Calculated properties

Compound	Space group	Case	Theory	Remark	Result
Ir2Pt6GeSi7	Pm	neutral Pt interstitial, 32-atom cell	optB86b-vdW	-	DOS within ~0.4 eV of E_F 0.212 states/eV per atom
pyrochlore scandium disilicate	#227	tin dopant on a scandium site (SnSc), 1 out of 8	rev-vdW-DF2	-	calculated maximum gap around the Fermi energy 2.056 eV; calculated HOMO-LUMO gap 0.000 eV
HfWSi	#62	tin dopant on a silicon site (SnSi), 1 out of 8	r2SCAN	-	a 6.959 Å; cell parameter along the b axis 3.529 Å; c lattice constant 8.227 Å; average nearest-neighbor distance at the 9-coordinate dopant site 2.791 Å; volume change per atom 2.421 %
MgAgCl3	#148	-	LDA	doubtful: it includes the strain energy of another functional's geometry	formation energy -1.42 eV/atom